Computed values

HfZrO4 (R-3m) by DFT-HSE06 -> theoretical energy gap 5.11 eV
Mn6SnP4 (P-6m2, No. 187) by DFT-PBE -> magnetic moment per atom 0.72 μB per atom
Tl2ClI (Amm2), -4.5% uniaxial strain along [100], other dimensions held by DFT-HSE06 -> theoretical energy gap 2.21 eV
SnPbSeTe (R3m) by DFT-r2SCAN (remark: doubtful: it includes the strain energy of another functional's geometry) -> formation enthalpy -0.45 eV per atom